DFT results

According to hybrid DFT (HSE06), interstitial O near the interface of orthorhombic Hf0.5Zr0.5O2(100) on amorphous SiO2 (3.0 Å into the orthorhombic Hf0.5Zr0.5O2 from interface 2, bonded to 1 Hf + 2 Zr at charge +1, bonded to 1 Hf + 2 Zr at charge -2) (remark: one site in one model; the defect moves or rebonds away from this site; its depth differs with its charge; this method missed its lab check) has an isotropic HFCC (17O) of the atom with the largest spin population, charge state +1 of -61.2 MHz.
According to harmonic transition-state theory on RPBE//rev-vdW-DF2, H2O2* dissociation to 2 OH* on Mo(110) with 2.3 ethylcyclopentadienyl (EtCp) per nm² (simulation cell of 1.75 nm² in the surface plane) (remark: no saddle, as the path falls straight to the products) has a common logarithm of the rate constant of the back reaction in s⁻¹ per site, at 300 °C and unit coverages of -29.1.